Computed values

We ran DFT-HSE06 on the iron–vacancy complex (Fe_Ga–V_Ga) in wurtzite gallium mononitride (charge -3, spin 5/2, about C1 symmetry, nucleus: Ga with 4 N at 1.85 to 1.99 Å, 3.14 Å from the atom with the most spin) (remark: the isotropic part lacks core polarization) and found that its smallest-magnitude principal value of the ⁶⁹Ga hyperfine tensor is 17.2 MHz, its ⁶⁹Ga A-tensor eigenvalue of intermediate magnitude is 17.9 MHz and its gallium-69 hyperfine parameter along the principal axis of strongest coupling is 22.3 MHz.